Simulation summary

| Formula | System | Functional | Remark | C_Q(¹⁷O) [MHz] |
|---|---|---|---|---|
| low-density a-InGaZnO₄ model with ρ = 4.75 g·cm⁻³ | O atom (bonded to 2 In and 1 Ga at 1.83 to 2.22 Å), quenched structure 7, no defects | HSE06 on r2SCAN geometries | such values missed their lab check; a learned potential made the glass; the sign means little, as η is near 1 | 3.31 |